Calculations on a Cl atom (bonded to 2 F, and to O of the surface) of intact adsorbed ClF3 on a-HfO2 (6.7 F/nm²) (coverage 0.84 per nm²) with HSE06 ΔSCF on r2SCAN+rVV10 geometries (remark: its lab check passed, but had no case like this; one small patch, and a learned potential made the glass; the surface is metastable, as it has a lower form; partly dissociated, with a bond stretched by over 18%; at best metastable, as a reacted form is lower; less sure, as electrons probably drifted into a level that the hole pulls down) yield a binding energy Eb of the chlorine 2p3/2 level with respect to the vacuum level of the surface without adsorbates (calibrated to one measured line) of 210.30 eV. With PBEsol ΔSCF on r2SCAN+rVV10 geometries, we obtain for a Cl atom (bonded to W) of intact adsorbed WCl5 on Co(0001) (clean surface) (coverage 1.19 per nm²) (remark: its lab check passed, but had no case like this; a charge-transfer final state, so the main line may lie higher) a Cl 2p3/2 BE (vs. EF, one-point calibration to experiment) of 197.86 eV. With PBEsol ΔSCF on r2SCAN+rVV10 geometries, we obtain for a Cl atom (in Cl4W; bonded to W; accepting 2 H bonds from O; one of 4 alike) of the adsorbed product of the step O-H* + WCl5 → O-WCl4* + HCl on hydroxyl-terminated α-Al2O3(0001) at a bridging OH coverage of 15.3 nm⁻² (coverage 0.73 per nm²) (remark: its lab check passed, but had no case like this; the product may have lower forms) a binding energy Eb of the chlorine 2p3/2 level with respect to the vacuum level of the surface without adsorbates (calibrated to one measured line) of 203.36 eV.